DFT results

Within r2SCAN+rVV10, the band of the Si-O stretch of O bonded to Ru and Si (one mode per cell) at the reacting site after the step O-H* + RuCpEt(CO)2 → O-Ru(C5H5)(CO)2* + C2H6 on α-cristobalite SiO2(101) slab bearing 4.9 single silanols (≡Si-OH) per square nanometer of surface (1.6 nm² cell) (remark: not checked against measurements; the product may have lower forms) is found to have an infrared band strength per cell for out-of-plane polarisation of 330 km/mol.
Nb on Sb's site in stibnite Sb2S3 in Pnma (on the 4c site with 5 S neighbours at a mean 2.70 Å, in the growth that favours it most, with chemical potentials relative to the elements of -2.69 eV for Nb and 0 eV for Sb) was studied in r2SCAN+rVV10 with HSE06 band edges (remark: not checked against measurements), where its formation energy in the +2 charge state with the Fermi level at the valence band maximum equals -0.75 eV, its formation energy in the +1 charge state with the Fermi level at the valence band maximum equals 0.35 eV, its formation energy in the 0 charge state with the Fermi level at the valence band maximum equals 1.68 eV, its formation energy in the -1 charge state with the Fermi level at the valence band maximum equals 3.12 eV, its formation energy in the -2 charge state with the Fermi level at the valence band maximum equals 4.55 eV and its formation energy in the -3 charge state with the Fermi level at the valence band maximum equals 6.20 eV.
Within r2SCAN, a P–vacancy defect pair (P_In–V_In) in ZB InP (charge -1, Cs symmetry) (remark: further local modes may be missing) is found to have a minimum P–P distance at the defect (64-site cell, 1 k-point) of 2.189 Å and a total spin magnetic moment of 0 Bohr magnetons.
substitutional phosphorus on the sulfur sublattice of an unsupported 2H-WS2 monolayer at 4% tensile biaxial strain was studied in HSE06 (remark: such values missed their lab check), where its trap level E_t − E_v (0/-1) equals 0.56 eV, its trap depth E_c − E_t (0/-1) equals 0.82 eV and its charge-state transition energy E(0/-1) on the absolute vacuum scale equals -5.33 eV.
AlI3 adsorbed on (111)-oriented, Al/Sc-terminated Al3Sc after predeposition of 16.4 Al atoms per nm² (1.16 nm² cell) was studied in rev-vdW-DF2 (remark: the surface itself rearranges; the layer rearranges into a lower form than its reference; an adsorbed state may be short-lived), where its shortest Al(adsorbate)–Al(surface) bond length equals 2.78 Å, its d(I_ads–Al_surf), shortest equals 2.74 Å and its intra-adsorbate Al–I bond length equals 2.79 Å.
the SnS2/In2Te3 heterobilayer with polar α-In2Se3-type In2Te3 (2×2 on √3×√3 cells, rotated by 30°, the polar layer strained to fit, the polar layer's dipole towards SnS2, which lies on its fourfold side) was studied in rev-vdW-DF2 (remark: not checked against measurements; rough, as the gap is nearly or fully closed), where its ΔV (vacuum above minus vacuum below) equals -0.002 V.
Within HSE06 on r2SCAN geometries, Hg-doped GaAs (F-43m, 6.9×10²⁰ cm⁻³, 3.12% of Ga sites substituted) (periodic array of neutral dopants, at the undoped r2SCAN lattice, no spin-orbit coupling) (remark: this method missed its lab check) is found to have a calculated bandgap shift upon doping, measured between the host-like band edges of -0.125 eV.
Within r2SCAN molecular dynamics, the recoil ejection of HfCl from the surface of (001) face of monoclinic HfO2, reconstructed while bare and then modified by replacing O with 2 Cl at 0.9 per nm² (kick along the outward normal to the group HfCl as a whole, which has 4 Hf-O bonds to the surface and whose Hf lies 1.77 Å below the highest atom, 1.06 nm² cell at 0 K, one trajectory after a recoil of 20.65 eV, the departing fragment being the kicked atoms with any ligands that hung on them, less any that have broken away) (remark: may be off, as the trajectory didn't conserve energy well) is found to have a height gained by the departing fragment at t = 13.51 fs of 0.57 Å, a height gained by the departing fragment at t = 26.5 fs of 1.08 Å, a height gained by the departing fragment at t = 39.99 fs of 1.56 Å, a height gained by the departing fragment at t = 53.78 fs of 2.00 Å, a height gained by the departing fragment at t = 73.38 fs of 2.54 Å and a height gained by the departing fragment at t = 93.4 fs of 3.02 Å.